DFT results

Task: estimate the HSE06 hybrid DFT result for a complex of vanadium incorporated on the Si sublattice and a C vacancy defect in 4H-SiC (P63mc, hexagonal) (lowest formation energy configuration for each q) (remark: it may have changed its form; not checked against measurements).
Answer: shift of the defect formation energy on -1.5% hydrostatic volume change, q = -1, Fermi level pinned at the valence band maximum -35 meV

Q: What does LAK on r2SCAN geometries give for an O atom (bonded to 3 Ga; 3.05 Å from the defect) at an O vacancy with one H 4.0 Å away (charge +1; as H on metal; the missing O was bonded to 3 Ga; the metals nearest to the vacant site are Ga at 1.7 Å, Ga at 2.1 Å, Ga at 2.4 Å, Ga at 3.0 Å and Ga at 3.4 Å) in amorphous Ga-Zn oxide (Ga:Zn = 5:1) (remark: such values missed their lab check; a learned potential made the glass; includes a lasting rearrangement of the glass)?
A: The C_Q(¹⁷O) is 5.96 MHz.

Q: What does B2GP-PLYP-D3(BJ)//ωB97X-D3(BJ) give for gaseous MoCl5(NiPr2) (name: pentachloro(diisopropylamido)molybdenum) (remark: not checked against measurements; the ion is at best metastable)?
A: The IE_ad (rearranged cation structure) is 8.23 eV.

Task: estimate the r2SCAN meta-GGA result for a Ga atom (bonded to 5 O; 2.64 Å from the defect) (the lower in shift of 2 such) at an O vacancy holding two H (charge +2; as one H on metal and a hydroxyl; the missing O was bonded to 3 Ga; nearest metals Ga at 1.7 Å, Ga at 2.1 Å, Ga at 2.9 Å, Ga at 3.3 Å and Ga at 3.4 Å) in amorphous Ga2O3 (remark: not checked against measurements; a learned potential made the glass; without the cell's charged background, about 0.2 eV higher per unit of positive charge; with the core hole its sign may differ).
Answer: initial-state chemical shift of the Ga 1s binding energy from its mean in the defect-free film 0.23 eV and Ga 1s binding energy shift in the initial-state approximation, relative to the same atom without the defect 0.16 eV